Computed values

When a gold dopant on a boron site (AuB) in Al$_{7}$BN$_{8}$ in Cm (alloy with ordered site occupancies) is calculated with r2SCAN with HSE06 band edges (remark: spin-orbit coupling matters here, and is left out; less sure for a partly filled d or f shell; a lower state may be missing; the host's gap may be too narrow), the (+1/0) CTL above the VBM is 1.02 eV, the (+1/0) CTL below the CBM is 4.06 eV, the (0/−1) CTL above the VBM is 1.73 eV and the (0/−1) CTL below the CBM is 3.36 eV. We ran G0W0@ωB97X-D3(BJ)//ωB97X-D3(BJ) on gaseous SeO2(OH) (name: hydroxodioxoselenium) (remark: not checked against measurements) and found that its binding energy of occupied level 19 counted down from the HOMO, degenerate levels counted once is 31.9 eV and its binding energy of occupied level 20 counted down from the HOMO, degenerate levels counted once is 34.0 eV. We ran r²SCAN on PtAl2 in Fm-3m (fluorite-type structure, under a constant hydrostatic tension of 2 GPa, in shear on (001) along [110], other stresses relaxed, stress and strain counted from the hydrostatic state) (remark: past the first instability in r2SCAN) and found that its strain enthalpy ΔH at shear strain γ = 35% is 266.7 meV per atom, its strain enthalpy ΔH at shear strain γ = 38.5% is 323.1 meV per atom, its strain enthalpy ΔH at shear strain γ = 42% is 385.4 meV per atom, its strain enthalpy ΔH at shear strain γ = 43.8% is 417.5 meV per atom and its strain enthalpy ΔH at shear strain γ = 45.5% is 447.0 meV per atom. When gaseous GaH2Cl (name: chlorodihydridogallium) is calculated with binary-encounter-Bethe (BEB) theory on G0W0 levels//ωB97X-D3(BJ) (remark: not checked against measurements), the electron impact energy at maximum σ$_{ion}$ is 70 eV. We ran BEEF-vdW on rev-vdW-DF2 geometries on an ordered monolayer of the amine C18H39N (R-NH2 → RNH2*, R = octadecyl) on unmodified platinum (111) (5 molecules/nm², 1 per cell) (remark: this kind of calculation missed its lab check; such changes were mostly too negative) and found that its work function change upon coating is -3.60 eV. We ran r²SCAN on an H atom (neighbours Ga at 1.60 Å (which has 3 O), Ga at 1.97 Å (5 O); nearest O at 2.47 and 2.49 Å) at an O vacancy with one H 2.1 Å away (charge -1; as H on metal; the missing O was bonded to 3 Ga; the metals nearest to the vacant site are Ga at 1.7 Å, In at 1.7 Å, Ga at 2.7 Å, Ga at 3.3 Å and Ga at 3.4 Å) in amorphous indium-gallium oxide (1:1 In:Ga) (remark: such values missed their lab check, which had only other elements; a learned potential made the glass; metals trap two of the electrons, and in HSE06 such forms are almost never as stable as charge +1; includes a lasting rearrangement of the glass) and found that its C_Q(²H) is 0.077 MHz and its electric-field-gradient (EFG) asymmetry η is 0.17. We ran HSE06-D3(BJ)//r2SCAN+rVV10 on the reaction OH* + N2H4 → NHNH2* + H2O (surface group's replacement) on hydroxylated α-Al$_{2}$O$_{3}$(0001) with 15.3 bridging OH per nm² (A$_{cell}$ = 1.37 nm²) (remark: not checked against measurements; a higher saddle may lie on the way; the product isn't quite the equation's) and found that its ΔE‡ relative to the adsorbed reactants is 3.13 eV, its TS energy relative to isolated reactants is 2.46 eV and its E$_{a}$,rev (from adsorbed products) is 0.31 eV. We ran HSE06 on r2SCAN geometries on a Zn atom (neighbours O at 1.86, 1.89 and 1.93 Å; nearest metal Ga at 2.98 Å; 3.65 Å from the defect) at interstitial H (charge +1; as a hydroxyl; nearest metals Zn at 2.2 Å, Zn at 2.4 Å, Ga at 2.4 Å, In at 2.7 Å and Zn at 2.8 Å) in amorphous In-Ga-Zn oxide (In:Ga:Zn = 1:3:6) (remark: such values missed their lab check; a learned potential made the glass) and found that its QCC C_Q for Zn-67 is 53.0 MHz and its electric-field-gradient (EFG) asymmetry η is 0.29. We ran r²SCAN on an O atom (bonded to 1 Ga and 3 Zn; to 1 Ga and 2 Zn without the defect; 3.71 Å from the defect) at interstitial H (charge +1; as a hydroxyl; nearest metals Ga at 2.4 Å, Ga at 2.4 Å, Zn at 2.4 Å, Ga at 2.8 Å and Zn at 3.1 Å) in amorphous mixed oxide of indium, gallium and zinc in the atomic proportions 1:4:1 (remark: not checked against measurements; a learned potential made the glass; without the cell's charged background, about 0.2 eV higher per unit of positive charge; with the core hole its sign may differ) and found that its O 1s binding energy shift without final-state effects, relative to the O average in the defect-free film is 0.51 eV and its change in the atom's initial-state O 1s binding energy on introducing the defect is 0.59 eV. We ran r2SCAN + T-matrix and Boltzmann transport on C on O's site in beta-Ga2O3 in C2/m (threefold (two tetrahedral Ga neighbors) O site, charge -1, 1 unpaired electron, no free-carrier scattering, 1e20 defects/cm³) (remark: this method missed its lab check on dopants that give free carriers; the defect's scattering is probably a little low; leaves out scattering by the defect's spin or reorientation) and found that its mean inverse phonon lifetime at 1.5 THz from defect-induced force-constant changes alone is 0.33 ns⁻¹, its mean inverse phonon lifetime at 2 THz from defect-induced force-constant changes alone is 1.4 ns⁻¹, its mean inverse phonon lifetime at 3 THz from defect-induced force-constant changes alone is 12 ns⁻¹, its mean inverse phonon lifetime at 4 THz from defect-induced force-constant changes alone is 38 ns⁻¹ and its mean inverse phonon lifetime at 6 THz from defect-induced force-constant changes alone is 39 ns⁻¹. When the aqueous conversion of [Sr(SO4)(OH)(H2O)5]⁻ (capped trigonal prismatic, singlet, ligand bound by 1 sulfuryl O) to [Sr(SO4)(OH)(H2O)4]⁻ (capped trigonal prismatic, singlet, ligand bound by 2 sulfuryl O) (balanced by liquid water; ligand, in any protonation state: sulfate) is calculated with LC-ωPBE-D3(BJ)/SMD//B3LYP-D4 with no outer waters (remark: not checked against measurements), the standard Gibbs energy change at 25 °C is -4.2 kJ/mol. We ran DD-PBE0 on HSE06 geometries on an oxygen divacancy (VO–VO) in IGZO in P2/m (Ga and Zn ordered in rows, charge +1, spin 1/2, on the O site with 3 In and 1 Zn at a mean 2.12 Å and the O site with 3 In and 1 Zn at a mean 2.12 Å, about C2h symmetry, nucleus: O with 1 Zn at 1.98 Å and 3 In at 2.15 to 2.17 Å, 3.91 Å from the atom with the most spin, mean of 4 alike) (remark: this charge is never the stable one; the sign means little, as η is near 1) and found that its ¹⁷O NQCC is 1.06 MHz. We ran HSE06 on an interstitial hydrogen atom ($\mathrm{H_{i}}$) in rhombohedral bismuth selenide (remark: a lower state may be missing; this method missed its lab check) and found that its highest stable charge q is 1 e and its lowest stable defect charge state is 0.00 e. We ran r2SCAN with half a core hole on an O atom (neighbours Ga at 1.89 Å (which has 4 O), Zn at 1.97 Å (4 O), In at 2.13 Å (5 O), In at 2.21 Å (5 O); 2.91 Å from the defect) at an O vacancy (charge +2; the missing O was bonded to 1 In, 1 Ga and 2 Zn; nearest metals Zn at 2.1 Å, In at 2.5 Å, Ga at 2.6 Å, Zn at 2.7 Å and Zn at 3.5 Å) in amorphous mixed oxide of indium, gallium and zinc in the atomic proportions 4:2:3 (broadening width 1 eV, energies corrected to reproduce the experimental peak in ZnO) (remark: not checked against measurements; a learned potential made the glass; includes a lasting rearrangement of the glass) and found that its O K-edge absorption cross section at the 1st of 2 peaks is 1.34 Mb and its maximum cross-section σ$_{max}$ of O K-edge absorption peak 2 of 2 is 0.90 Mb. We ran CCSD(T)//ωB97X-D3(BJ) on the gas-phase dissociative ionization e⁻ + CrCpF → CrF + Cp⁺ + 2 e⁻ (remark: not checked against measurements) and found that its thermochemical threshold at 0 K is 11.82 eV. When the 13 non-hydroxyl O atoms (those within 4 Å of the defect) at interstitial H (charge -1; as a hydroxyl; nearest metals Zn at 2.2 Å, Zn at 2.2 Å, Zn at 2.6 Å, In at 2.7 Å and In at 2.9 Å) in amorphous indium-zinc oxide (1:2 In:Zn) is calculated with r²SCAN (remark: not checked against measurements; a learned potential made the glass; it may ionize in a larger cell; metals trap two of the electrons, and in HSE06 such forms are almost never as stable as charge +1; without the cell's charged background, about 0.2 eV higher per unit of positive charge), the site-averaged initial-state O 1s CLBE shift relative to the same sites without the defect is 0.03 eV. We ran r2SCAN+rVV10 on the reaction Si-O + H2S → Si-SH + H-O of one molecule with one Si-O bond in amorphous SiOCN with 11 at.% H (Si$_{40}$O$_{40}$N$_{18}$C$_{10}$H$_{14}$ model) (before the molecule arrives, at one 1.63 Å bond selected for its low-energy transition state, attacked Si coordinated to 4 O, leaving O to 2 Si at 144° to that bond) (remark: the glass is a bond-switching model) and found that its Bader effective charge of the Si being attacked is 3.26 e and its partial charge (Bader) on the leaving O is -1.63 e. When the gas-phase ligand exchange NbH3Cp2 + AlCl3 → NbH2Cp2Cl + AlHCl2 is calculated with ωB97M-V//ωB97X-D3(BJ) (remark: not checked against measurements), the enthalpy of reaction at 298 K is 66.3 kJ/mol, the Gibbs free energy of reaction at 100 °C and 1 bar is 62.3 kJ/mol, the Gibbs free energy of reaction at 200 °C and 1 bar is 61.3 kJ/mol, the Gibbs free energy of reaction at 300 °C and 1 bar is 60.3 kJ/mol and the Gibbs free energy of reaction at 400 °C and 1 bar is 59.2 kJ/mol. We ran ωB97X-D3(BJ) on the gas-phase formation of WH$_{2}$Cl$_{3}$ and BH$_{2}$Cl from WHCl$_{4}$ and BH$_{3}$ via ligand exchange (remark: a structure keeps a stray imaginary mode) and found that its entropy of reaction at 298 K and 1 bar is 27.3 J/(mol K) and its zero-point energy correction to the reaction enthalpy is 0.3 kJ/mol. When the reaction AlH(CH3)2* → Al(CH3)2* + H* on Al/Sc-terminated Al3Sc(111) precovered with 2.5 acac per nm² (2.03 nm² cell, acac: acetylacetonate) is calculated with rev-vdW-DF2 (remark: this method missed its lab check on clean surfaces' barriers; the layer rearranges into a higher form than its reference, and a lower one may exist; the clean surface was searched harder than the layer; it binds differently on the clean surface; the clean surface's cell may differ in width), the transition-state energy relative to that on the clean surface, both referenced to the gas phase is 0.52 eV. We ran r2SCAN ΔSCF on r2SCAN+rVV10 geometries on an F atom (bonded to Si; one of 2 alike) of intact adsorbed SiF2 on bare, unpassivated NiSi(010) (space group No. 62, Pnma setting, b shortest) (adsorbate coverage of 0.89 per nm²) (remark: its lab check passed, but had no case like this; the thin slab distorts; the surface is metastable, as it has a lower form; at best metastable, as a reacted form is lower) and found that its F 1s binding energy (referenced to the Fermi level, calibrated to one measured line) is 685.64 eV. We ran r²SCAN on an added O atom (bonded to 6 Ti at 2.16 to 2.21 Å; 4.2 Å into the electrode from the electrode's outer plane) at O on N's site (4.2 Å into the electrode from the electrode's outer plane) in a stack of Al$_{2}$O$_{3}$ (amorphous) contacted on both sides by TiN(001) (remark: one small model of the interface; the stack has a lower, rebuilt form) and found that its ground-state net Bader charge on the oxygen atom is -1.46 e. We ran r2SCAN on HSE06 geometries on a technetium dopant on an aluminum site (TcAl) in aluminum nitride (charge -2, spin 2, about Cs symmetry, nucleus: Tc with 4 N at 2.13 to 2.28 Å, part of the defect and with the most spin) (remark: transition-metal guests' couplings missed their lab check; the orbital term is left out, and may be large) and found that its A$_{iso}$(⁹⁹Tc) is -133 MHz and its technetium-99 anisotropic hyperfine coupling b (A∥ = a + 2b) is 24.4 MHz. We ran LAK on r2SCAN geometries on an O atom (bonded to 3 In and 1 Ga; 3.28 Å from the defect) at interstitial H (charge -1; as a hydroxyl; nearest metals In at 2.1 Å, In at 2.4 Å, In at 2.4 Å, In at 2.7 Å and In at 2.8 Å) in amorphous indium-gallium oxide (2:1 In:Ga) (remark: such values missed their lab check; a learned potential made the glass; the structure isn't a minimum in HSE06; it may ionize in a larger cell; metals trap two of the electrons, and in HSE06 such forms are almost never as stable as charge +1) and found that its electric quadrupole coupling constant C_Q of the O-17 nucleus is -1.76 MHz. We ran transition-state theory on r2SCAN+rVV10 on the reaction NH3(g) → NH2* + H* (dissociative adsorption; NH2 goes to the In atom and H to the As atom) at two bonded surface atoms (bare In and bare As) on adsorbate-free InAs(110) (in-plane supercell area 1.57 nm²) (remark: this method missed its lab check on barriers) and found that its log10 r (r in s⁻¹ per free site), from the gas phase at 1 Torr and 400 °C is -3.7, its log10 r (r in s⁻¹ per free site), from the gas phase at 1 Torr and 550 °C is -2.4, its log10 r (r in s⁻¹ per free site), from the gas phase at 1 Torr and 700 °C is -1.5, its base-10 logarithm of the rate constant (s⁻¹) at 400 °C, with the adsorbed state as the initial state is -1.5, its base-10 logarithm of the rate constant (s⁻¹) at 550 °C, with the adsorbed state as the initial state is 1.2 and its base-10 logarithm of the rate constant (s⁻¹) at 700 °C, with the adsorbed state as the initial state is 3.1. When the reaction Si-O + NH3 → Si-NH2 + H-O of one molecule with one Si-O bond in a-SiOₓ (x = 1.5, Si$_{44}$O$_{66}$ model) (one reaction site chosen for its low-lying saddle point, scissile bond 1.63 Å, target Si with a first shell of 3 O and 1 Si, leaving O shared by 2 Si at an angle of 157°) is calculated with r2SCAN on r2SCAN+rVV10 geometries (remark: not checked against measurements; the glass is a bond-switching model), the energy of the unreacted molecule adjacent to the bond vs. the isolated molecule and guest-free glass is -0.15 eV. We ran HISS + transition-state theory with a kT/h prefactor on the •Ga≡N3 defect near the interface of SiO$_{2}$ on polar-face Al$_{0.25}$Ga$_{0.75}$N (0.6 Å into the Al0.25Ga0.75N from interface 1, the metal face, (0001), of Al0.25Ga0.75N against SiO2, total charge 0, reaction: among the atoms of Ga-H + HF, a step that breaks Ga-H and O-H and forms Al-F, Ga-O, Ga-O and H-H) (remark: one path at one site in one model; a more direct path may be much lower; may include a change elsewhere in the stack; more than one step, with one saddle converged; not checked against measurements) and found that its base-10 logarithm of the zero-point-corrected forward rate in s⁻¹ at 125 °C is 2.2, its base-10 logarithm of the zero-point-corrected forward rate in s⁻¹ at 400 °C is 6.8, its common logarithm of the zero-point-corrected back-reaction rate in s⁻¹ at 125 °C is 10.8 and its common logarithm of the zero-point-corrected back-reaction rate in s⁻¹ at 400 °C is 11.9. When iridium at the bismuth position in Aurivillius-phase strontium bismuth tantalum oxide in Cmc21 is calculated with r²SCAN (remark: this charge state isn't settled), the Bader charge on Ir for defect charge state q = +4 is 2.27 e and the Bader charge on Ir for defect charge state q = +3 is 2.12 e. We ran HSE06 on r2SCAN geometries on an O atom (bonded to 2 In and 1 Ga; to 3 In and 1 Ga without the defect; 3.73 Å from the defect) at interstitial H (charge -1; as a hydroxyl; nearest metals Ga at 2.3 Å, In at 2.5 Å, In at 2.5 Å, In at 2.8 Å and Ga at 3.1 Å) in amorphous indium-gallium oxide (1:2 In:Ga) (remark: such values missed their lab check; a learned potential made the glass; metals trap two of the electrons, and in HSE06 such forms are almost never as stable as charge +1; includes a lasting rearrangement of the glass) and found that its electric quadrupole coupling constant C_Q of the O-17 nucleus is 4.54 MHz. When a palladium dopant on a silicon site (PdSi) in β-silicon nitride (charge -1, spin 3/2, about Cs symmetry, nucleus: N with 3 Si at 1.75 Å, 2.94 Å from the atom with the most spin) is calculated with HSE06 (remark: the ground state is unsure), the principal component of A(¹⁴N) with the smallest absolute value is 1.24 MHz, the principal component of A(¹⁴N) with the second-largest magnitude is 1.33 MHz, the ¹⁴N hyperfine A-tensor eigenvalue with the largest absolute value is 3.62 MHz and the core polarisation term of the ¹⁴N isotropic HFCC is -0.64 MHz. We ran binary-encounter-Bethe (BEB) theory on G0W0 levels//ωB97X-D3(BJ) on gaseous AlMe2Cl (name: chlorodimethylaluminium (DMAC)) (remark: not checked against measurements) and found that its total EI cross section (100 eV) is 12.3 Å², its total EI cross section (200 eV) is 9.39 Å², its total EI cross section (500 eV) is 5.33 Å² and its total EI cross section (1000 eV) is 3.19 Å². When Sc-doped m-ZrO$_{2}$ (P21/c), 12.5 cat% Sc, with 3.12% compensating O vacancies (+2% biaxial strain relative to the polar phase's (111) plane, lowest-energy orientation for this phase, one Zr$_{28}$Sc$_{4}$O$_{62}$ SQS cell) is calculated with r2SCAN+rVV10, the ECN(Sc) is 6.1, the average bond length of Sc is 2.125 angstrom, the ECN(Zr) is 6.5, the average bond length of Zr is 2.133 angstrom, the ECN(O) is 3.4 and the average bond length of O is 2.130 angstrom.